First-principles data

Compound, System, Method, Remark, Bader effective charge of rhodium in the ground state [e], Bader charge of Rh with the core hole (hole charge included) [e], Range of initial-state Rh 3d5/2 core-level shifts among like atoms (max − min) [eV]
bare Rh(111), "surface Rh atom (bonded to H and 9 Rh; level with the adsorbate-free surface's top heavy atom; one of 2 alike) beside reacted CH2 (split into CH (on Rh) and H (on Rh)), coverage 1.01 per nm²", r²SCAN on r²SCAN+rVV10 geometries, other products may be lower, 0.00, -0.12, 0.06